Simulation summary

At the r2SCAN level, the Cu3Au-type CdPt₃(111) surface (d_slab = 11.5 Å) shows a mean nearest-neighbor separation of 2.799 angstrom, a vertical distance between the film's topmost and bottommost nuclei of 9.706 angstrom and a min. internuclear distance of 2.785 angstrom.
At the SevenNet-l3i5+D3(BJ) (machine-learned potential) level, the (11-20) surface plane of RbSbF₆ (rubidium hexafluoroantimonate) (space group R-3) (d_slab = 3.9 Å) shows a surface energy per unit area of 0.2 J m-2.
According to r2SCAN, InSc3O6 (space group R3) has a K0 of 186 GPa.
According to MACE-MPA-0 (machine-learned potential), an isolated sheet of VScTe₁₀ (space group Amm2) (thickness 1 layer) (remark: doubtful: it includes the strain energy of another functional's geometry) has an E_form of -0.3 eV atom⁻¹.
At the LDA level, the MnP-type platinum monogermanide(100) surface (space group Pnma) (d_slab = 5.7 Å) shows a mean nearest-neighbor separation of 2.447 angstrom, a vertical distance between the film's topmost and bottommost nuclei of 4.740 angstrom and a min. internuclear distance of 2.444 angstrom.
According to PET-OMAD-S (machine-learned potential), the (010) surface plane of TiSi (titanium monosilicide) (space group Cmmm) (d_slab = 10.3 Å) has a surface energy per unit area of 1.3 J m-2.
At the PBE level, an isolated sheet of SnZrSe₂S₂ (remark: doubtful: it includes the strain energy of another functional's geometry) shows an E_form of -0.8 eV atom⁻¹.
According to LDA, the ZnPd(11-20) surface (space group R-3m) (d_slab = 4.2 Å) has a mean nearest-neighbor separation of 2.540 angstrom, a vertical distance between the film's topmost and bottommost nuclei of 2.789 angstrom and a min. internuclear distance of 2.529 angstrom.
According to PBE, a nitrogen atom occupying a phosphorus lattice site (N_{P}) in Ga₃PAs₂ (space group Cm) (1 out of 6) has an energy of substitution of 1.4 eV.
At the PBE level, MoW2O9 (space group P-3m1) (remark: doubtful: it includes the strain energy of another functional's geometry) shows an E_form of -2.0 eV atom⁻¹.
According to PET-OMat-S+D3(BJ) (machine-learned potential), Bi substituting for Ge in Ge3Si3N8 (space group P-6) (1 in 6) has an energy of substitution of 5.0 eV.
According to HSE03, NbLaBa₂O₆ (space group C2/m) has a theoretical largest gap near EF of 4.346 eV and a theoretical energy of the lowest unoccupied state relative to the highest occupied state of 4.346 eV.
At the PBEsol+D3(BJ) level, a tin atom occupying a magnesium lattice site (Sn_{Mg}) (site 2 of 2) in Mg₂GeSiO₆ (space group R3) (1 out of 8) shows a theoretical largest gap near EF of 2.639 eV and a theoretical energy of the lowest unoccupied state relative to the highest occupied state of 2.046 eV.
At the HSE06@PBE level, tetragonal calcium carbide shows a theoretical lowest direct band-gap energy E_dir of 3.766 eV.
At the revPBE level, the chalcopyrite copper indium sulfide(110) surface (space group I-42d) (d_slab = 7.9 Å) shows an electron affinity χ of 4.3 eV. In the lab, CuInS2 (chalcopyrite, I-42d) shows an electron affinity of 4.04 eV.
At the PBEsol+D3 level, SrCa (space group Pm-3m) (remark: doubtful) shows a mean density of states in a window of roughly ±0.4 eV centred on EF of 1.360 states/eV per atom.